Compound	Symmetry	System	Functional	Remark	Formation energy [eV]
monoclinic AlB3N3As	Pm	neutral N monovacancy (V(N)) (site 1 of 3), 32-site supercell, all Δμ = 0 relative to the elemental phases	PET-MAD-S 1.6 (machine-learned potential)	-	3.45
rhombohedral Ti2Zr2MoC5	R3m	neutral C monovacancy (V(C)) (site 5 of 5), 40-site supercell, all Δμ = 0 relative to the elemental phases	HSE06 hybrid DFT	doubtful: it includes the strain energy of another functional's geometry	-0.13
LiH3NI	P21	neutral H vacancy (site 3 of 3), 24-atom cell, from the pure elements	PBEsol+D3(BJ)	doubtful: it includes the strain energy of another functional's geometry	2.87
rhombohedral sodium lanthanum titanate	R3	neutral Ti-on-Na antisite defect (Ti(Na)), 40-site supercell, all Δμ = 0 relative to the elemental phases	SevenNet-l3i5 (machine-learned potential)	-	0.03
rhombohedral ordered Mg0.125Zn0.875O	R3m	neutral O monovacancy (V(O)) (site 4 of 8), 48-site supercell, all Δμ = 0 relative to the elemental phases	HSE06 hybrid DFT	-	4.02
tetragonal Ca5Mg4Al	P4/mmm	neutral Ca monovacancy (V(Ca)) (site 1 of 3), 40-site supercell, all Δμ = 0 relative to the elemental phases	DFT (PBEsol)	doubtful	1.27
tetragonal Pt9ZnSn2	P4/mmm	neutral Sn-on-Pt antisite defect (Sn(Pt)) (site 4 of 4), 24-site supercell, all Δμ = 0 relative to the elemental phases	rev-vdW-DF2	doubtful: it includes the strain energy of another functional's geometry	0.64
Ti3InN2	P63/mmc	neutral In-on-Ti antisite (6-fold site), 48-atom cell, from the pure elements	DFT-LDA	doubtful: it includes the strain energy of another functional's geometry	6.90
monoclinic CaY2HfAs4	P2/m	neutral As monovacancy (V(As)) (next to 2 Ca, 1 Hf and 3 Y), 32-site supercell, all Δμ = 0 relative to the elemental phases	PET-OMAD-S (machine-learned potential)	-	2.65
ZrNb3V8	P3m1	neutral Nb vacancy (next to 3 Nb, 12 V and 1 Zr), 36-atom cell, from the pure elements	r2SCAN meta-GGA	-	5.52
tetragonal Zr2PdAu3	P4mm	neutral Zr-on-Au antisite defect (Zr(Au)) (next to 5 Au and 5 Zr), 24-site supercell, all Δμ = 0 relative to the elemental phases	r2SCAN meta-GGA	-	2.12
tetragonal Y2CuZnAs2O2	P-4m2	neutral Cu-on-Y antisite defect (Cu(Y)), 32-site supercell, all Δμ = 0 relative to the elemental phases	optB88-vdW	doubtful: it includes the strain energy of another functional's geometry	7.49
orthorhombic Pt5Ag3	Cmmm	neutral Ag monovacancy (V(Ag)) (next to 4 Ag and 8 Pt), 32-atom supercell, Pt-rich conditions	PET-OMat-S (machine-learned potential)	-	1.00
tetragonal MnFe2Pd4Ni5	P4mm	neutral Ni monovacancy (V(Ni)) (next to 4 Fe and 8 Pd), 48-site supercell, all Δμ = 0 relative to the elemental phases	r2SCAN meta-GGA	-	1.25
orthorhombic Hf3InN	Cmcm	neutral Hf monovacancy (V(Hf)) (14-fold site), 30-site supercell, all Δμ = 0 relative to the elemental phases	r²SCAN+D3(BJ)-ATM	doubtful: it includes the strain energy of another functional's geometry	2.69
monoclinic Ca3Pt6PdB2	C2/m	neutral B monovacancy (V(B)), 36-site supercell, all Δμ = 0 relative to the elemental phases	r2SCAN meta-GGA	-	1.12
rhombohedral Ru3PtAl4	R-3m	neutral Al-on-Ru antisite defect (Al(Ru)) (8-fold site), 32-site supercell, all Δμ = 0 relative to the elemental phases	SevenNet-l3i5 (machine-learned potential)	-	0.30
monoclinic Sr2CdTeO6	C2/m	neutral O monovacancy (V(O)) (3-fold site), 30-site supercell, all Δμ = 0 relative to the elemental phases	DFT (PBEsol)	-	3.06
triclinic Ba5Bi2P	P-1	neutral Bi monovacancy (V(Bi)), 32-site supercell, all Δμ = 0 relative to the elemental phases	MS-PBEl	doubtful: it includes the strain energy of another functional's geometry	3.03
monoclinic ordered InTe0.375Se0.375S0.25	Pm	neutral S-on-In antisite defect (S(In)) (site 8 of 8), 32-site supercell, all Δμ = 0 relative to the elemental phases	r²SCAN+D3(BJ)	-	1.86
orthorhombic Gd3AlO6	Cmc2_1	neutral Cu in an interstitial position (Cu(i)), 40-site supercell, all Δμ = 0 relative to the elemental phases	MACE-MPA-0 (machine-learned potential)	-	3.15
LuH3	P-3c1	neutral O interstitial, 24-atom cell, H-rich	OFR2	doubtful: it includes the strain energy of another functional's geometry	-2.86
MgSnAt4	-	neutral At vacancy (next to 1 Mg and 2 Sn) in a sheet, 36-atom cell, from the pure elements	r²SCAN+rVV10	doubtful: it includes the strain energy of another functional's geometry	2.25
cubic NbCo4Ag	F-43m	neutral H in an interstitial position (H(i)), 24-site supercell, all Δμ = 0 relative to the elemental phases	HSE06 hybrid DFT	doubtful: it includes the strain energy of another functional's geometry	-0.12